Computed values

HSE06 hybrid DFT gives the complex formed by a Cl dopant on an O site and a F interstitial (Cl_O–Fᵢ) in monoclinic zirconium dioxide (charge -1, spin 1/2, on the O site with 3 Zr at a mean 2.09 Å, about C1 symmetry, nucleus: Zr with 7 O at 2.06 to 2.28 Å, 3.16 Å from the atom with the most spin) (remark: hardly checked against measurements for such a metal; much of the isotropic part may be the PAW potential's error; the isotropic part is numerically unsure by about 3 MHz; the orbital term is left out, and may be large; the isotropic part lacks core polarization) a ⁹¹Zr isotropic hyperfine coupling constant of 24.5 MHz.

r²SCAN on r²SCAN+rVV10 geometries predicts that an O atom (in CH3O3S, which has no bond to the surface; bonded to S; accepting an H bond from N; one of 3 alike) of reacted MeSO3H (split into CH3O3S (with no bond to the surface) and H (on N)) on TiN(111) with a full NH adlayer extending the nitrogen sublattice (coverage 1.08 per nm²) (remark: an idealized termination; other products may be lower) has a Bader effective charge of oxygen in the ground state of -1.38 e.

r²SCAN+rVV10//rev-vdW-DF2 predicts that the reaction Ru(C6H6)(chd)* → Ru(chd)* + C6H6* on Ru(10-15) precovered with 1.2 chd per nm² (1.69 nm² cell, chd: 1,3-cyclohexadiene) (remark: the same calculation in rev-vdW-DF2 missed its lab check on clean surfaces' barriers; DFT didn't follow the whole path) has a transition-state energy relative to the gas-phase reactant of -3.52 eV.

r²SCAN on r²SCAN+rVV10 geometries predicts that a surface Si atom (bonded to O and 3 N, and to O of the adsorbate; 1.9 Å below the adsorbate-free surface's top heavy atom) beside intact adsorbed hexafluoroacetylacetone (enol) on a-Si₂N₂O carrying 1.7 NH₂, 3.4 OH and 3.4 NH groups per square nanometre (coverage 0.85 per nm²) (remark: one small patch, and a learned potential made the glass; the surface is metastable, as it has a lower form; at best metastable, as a reacted form is lower) has a Bader effective charge of silicon in the ground state of 3.13 e and a QTAIM charge of Si in the presence of the core hole, including the hole's charge of 3.02 e.

HSE06-D3//r²SCAN+rVV10 gives CoCp(CO)2 adsorbed on fluorinated bixbyite Y2O3(111), with 3.1 bridging F per nm² (coverage 0.52 per nm², intact) (remark: not checked against measurements) an energy of adsorption, negative when adsorption is favorable of -1.35 eV.

HSE06 hybrid DFT predicts that a Pt interstitial (Ptᵢ) in zircon-type hafnium silicate (remark: a lower state may be missing; spin-orbit coupling matters here, and is left out; less sure for a partly filled d or f shell; the host's gap may be too narrow; this method missed its lab check) has an ε(0/-2) − Ev of 5.19 eV, an Ec − ε(0/-2) of 2.06 eV, an ε(-2/-4) − Ev of 6.57 eV and an Ec − ε(-2/-4) of 0.67 eV.

PBEsol ΔSCF on r²SCAN+rVV10 geometries predicts that a Ti atom (in C6H18N3Ti; bonded to 3 N, and to O of the surface) of the adsorbed product of the step O-H* + Ti(NMe2)4 → O-Ti(NMe2)3* + HNMe2 on Si₀.₅Ge₀.₅(100) slab with one Si-bound OH and one Ge-bound H per dimer, alternating between the two sides of the row (coverage 0.82 per nm²) (remark: its lab check passed, but had no case like this; one random arrangement of the alloy; its calibration, in a metal, may not carry over; the product may have lower forms; less sure, as electrons probably drifted into a level that the hole pulls down; less sure for a transition metal in a compound) has a binding energy Eb of the titanium 2p3/2 level with respect to the vacuum level of the surface without adsorbates (calibrated to one measured line) of 459.82 eV.

RPBE on r²SCAN+rVV10 geometries gives a single Ta adatom on free-standing pristine monolayer 1H-MoS₂ under 4% biaxial tensile strain (remark: the same calculation in r2SCAN+rVV10 missed its lab check) a binding energy at the most stable site, relative to the free atom (positive = bound) of 4.43 eV.

r2SCAN meta-GGA gives a Ge dopant on a Se site (Ge_Se) in Zn₄SeS₃ in P-43m (an ordered alloy) (remark: a lower state may be missing; the spin is unsure) an unpaired electron count at charge +4 of 0.0.

r2SCAN meta-GGA gives Ta substituting for Cu at the (112)[1-10] symmetric tilt grain boundary in θ-CuAl2 (substituting for Cu 1.9 Å from the boundary plane, one solute atom per 0.83 nm²) (remark: not checked against measurements) an E_seg relative to a substitutional site in bulk CuAl₂ (negative if bound) of -0.73 eV.

HSE06 on r²SCAN geometries predicts that an O atom (bonded to 1 In, 1 Ga and 1 Zn at 1.82 to 2.21 Å) in a-InGaZnO (In:Ga:Zn = 3:1:1) (defect-free, quenched sample 7) (remark: such values missed their lab check; a learned potential made the glass) has a C_Q(¹⁷O) of -4.70 MHz.

harmonic transition-state theory on optB88-vdW//rev-vdW-DF2 gives the elementary step Si₃H₈* → SiH₃SiH₂* + SiH₃* on the Si-terminated tetragonal WSi₂(112) slab bearing 8.0 Cl per nm² (1.24 nm² cell) (remark: the same calculation in rev-vdW-DF2 missed its lab check on clean surfaces' barriers; the surface itself rearranges; the layer rearranges into a lower form than its reference; the layer has a lower arrangement that the search missed; counts from the reactant's rearranged layer; the top may be too high, as its layer is in a higher form than the reactant's; may include a further rebuilding of the surface) a log10 kf(200 °C) in s⁻¹ of -13.5, a log10 kf(300 °C) in s⁻¹ of -9.3 and a log10 kf(400 °C) in s⁻¹ of -6.3.